{"compound": "the reaction acac* + N2H4* → Hacac* + NH2NH* on Ru(0001)", "system": "Hacac: acetylacetone (enol), acac: acetylacetonate", "method": "rev-vdW-DF2", "remark": "this method missed its lab check; close to its periodic image, so may depend on the cell's size; a lower minimum lies just before the saddle", "transition-state energy relative to the separately adsorbed reactants [eV]": 0.17}
{"compound": "Mo(CO)6* + O* → Mo(CO)5* + CO2* over Mo(110) at an O precoverage of 9.1 per nm²", "system": "surface cell area 1.75 nm²", "method": "optB88-vdW//rev-vdW-DF2", "remark": "the same calculation in rev-vdW-DF2 missed its lab check on clean surfaces' barriers; the barrier may be too high, as the path starts above the reactants' lowest state; the saddle has no imaginary mode on a rigid slab", "transition-state energy relative to the separately adsorbed reactants [eV]": 2.33}
{"compound": "reaction of adsorbed AlH3 with adsorbed RhCl3 to form adsorbed AlH3Cl and RhCl2 on Rh(111)", "method": "r2SCAN+rVV10//rev-vdW-DF2", "remark": "the same calculation in rev-vdW-DF2 missed its lab check; the barrier may be far too high, as the path may not begin at the reactant's lowest pose; the slab's lower magnetic state isn't used", "transition-state energy relative to the separately adsorbed reactants [eV]": 0.45}
{"compound": "Ir(C2H5)(CO)3* + H* → Ir(CO)3* + C2H6* on Ir(111)", "method": "RPBE//rev-vdW-DF2", "remark": "a ligand is bound by another atom than usual; the barrier may be far too high, as the path may not begin at the reactant's lowest pose; only an estimate, as no saddle converged", "transition-state energy relative to the separately adsorbed reactants [eV]": 0.93}